formula & space group & case & functional & remark & result \\
\hline
one Cr atom on free-standing graphene with a trivacancy & - & where it lands & r2SCAN+rVV10 & - & Bader partial charge of chromium 1.27 e; Cr magnetic moment (Hirshfeld) 2.78 Bohr magnetons; net spin magnetization 2 Bohr magnetons; minimum Cr–C distance 1.95 Å \\
scandium trialuminide (Al3Sc) & Pm-3m, #221 & Cr replacing Sc at the coherent twin interface with (111) twin plane & r2SCAN meta-GGA & - & chromium Bader net charge at the nearest site to the fault plane 0.20 e; d_NN(Cr), site closest to fault plane 2.813 Å; Q_Bader(Cr), far from the fault 0.20 e; d_NN(Cr) far from the fault 2.828 Å; relaxation volume at a bulk-like site far from the fault plane -6.6 Å^3 \\
copper (Cu) & Fm-3m, #225 & substitutional Cr on the Cu site at the maximum of the generalized stacking fault energy (GSFE) curve for 1/6[11-2] slip on the (111) plane & r2SCAN meta-GGA & - & chromium Bader net charge at the nearest site to the fault plane 0.74 e; d_NN(Cr), site closest to fault plane 2.516 Å; Q_Bader(Cr), far from the fault 0.75 e; d_NN(Cr) far from the fault 2.56 Å; relaxation volume at a bulk-like site far from the fault plane 3.9 Å^3 \\
pristine p(2×2)-reconstructed Si(100) with buckled dimers & - & Cr atom (bonded to 6 C) of intact adsorbed Cr(CO)6, adsorbed at a surface density of 0.85 × 10¹⁴ per cm² & r2SCAN on r2SCAN+rVV10 geometries & less sure, as electrons probably drifted into a level that the hole pulls down & Bader atomic charge q(Cr) in the core-hole final state, hole charge counted 0.99 e; core-hole-induced increase in the adsorbate's Bader electron count (overestimates CT) 0.28 \\
single Cr atom on freestanding monolayer h-BN with a divacancy & - & adsorbed state, relaxed & r2SCAN+rVV10 & - & Bader partial charge of chromium 1.15 e; Cr magnetic moment (Hirshfeld) 3.52 Bohr magnetons; net spin magnetization 4 Bohr magnetons; minimum Cr–N distance 1.88 Å; minimum Cr–B distance 2.28 Å \\
one Cr atom on defect-free freestanding single-layer 1H-WSe2 & - & adsorbed state, relaxed & r2SCAN+rVV10 & - & Bader partial charge of chromium 0.47 e; Cr magnetic moment (Hirshfeld) 5.00 Bohr magnetons; net spin magnetization 6 Bohr magnetons; minimum Cr–Se distance 2.64 Å \\